bare ruthenium(0001), reaction HfCp(NMe2)3 → C11H22HfN3* + H* (by C-H scission; HfCp(NMe2)3 = (cyclopentadienyl)tris(dimethylamido)hafnium) at a full inhibitor layer of (dimethylamino)trimethylsilane (bound by SiMe3(NMe2) → SiC5H14N* + ½ H2; 1.9 per nm²), less one molecule per cell,, 1.57 nm² supercell / r2SCAN+rVV10 / transition-state Bader charge of the reacting Ru atom: 0.04 e / transition-state Bader charge of the reacting C atom: 0.22 e / transition-state Bader charge of the reacting H atom: -0.02 e